Simulation summary

At the GW (G0W0 from r2SCAN) level, tetragonal AgZn$_{2}$AlS$_{4}$ [I-42m] shows a theoretical E$_{gap}$ of 3.39 eV.
According to hybrid DFT (HSE06), monoclinic BaZnMoF$_{7}$ [P2$_{1}$/c] has a theoretical E$_{gap}$ of 4.53 eV.
According to DFT (r2SCAN), RbKReF6 [P-31c] has a theoretical E$_{gap}$ of 2.64 eV.
At the DFT (r2SCAN) level, orthorhombic Fe$_{2}$MnAl [Immm] shows a theoretical E$_{gap}$ of 0.00 eV.
According to hybrid DFT (HSE06), hexagonal Rb$_{3}$Ir$_{2}$H$_{9}$ [P6$_{3}$/mmc] has a theoretical E$_{gap}$ of 3.51 eV.
According to hybrid DFT (HSE06), tetragonal Bi$_{2}$PtO$_{4}$ [P4/ncc] has a theoretical E$_{gap}$ of 0.29 eV.
According to hybrid DFT (HSE06), KNa5Se3 [Cmcm] has a theoretical E$_{gap}$ of 2.86 eV.
According to DFT (r2SCAN), monoclinic Mg$_{4}$RhGa [C2/c] has a theoretical E$_{gap}$ of 0.00 eV.
At the hybrid DFT (HSE06) level, orthorhombic UTcS$_{3}$ [Pnma] shows a theoretical E$_{gap}$ of 0.40 eV.
At the hybrid DFT (HSE06) level, tetragonal Gd$_{4}$SiS$_{3}$ [I4/mmm] shows a theoretical E$_{gap}$ of 0.00 eV.
According to DFT (r2SCAN), Y2MnPt3Al4 [P-4m2] has a theoretical E$_{gap}$ of 0.00 eV.
At the r2SCAN+U level, Ba3YMo2O9 [C2/m] shows a theoretical E$_{gap}$ of 0.99 eV.
According to hybrid DFT (HSE06), orthorhombic CoV$_{2}$O$_{6}$·2H$_{2}$O [Pnma] has a theoretical E$_{gap}$ of 3.24 eV.
At the hybrid DFT (HSE06) level, Nb3TeCl7 [P-3m1] shows a theoretical E$_{gap}$ of 1.57 eV.
At the hybrid DFT (HSE06) level, tetragonal Cu$_{2}$CdSiSe$_{4}$ [I-42m] shows a theoretical E$_{gap}$ of 1.52 eV.
According to DFT (r2SCAN), triclinic CaBi$_{15}$Ti$_{12}$O$_{48}$ [P1] has a theoretical E$_{gap}$ of 0.24 eV.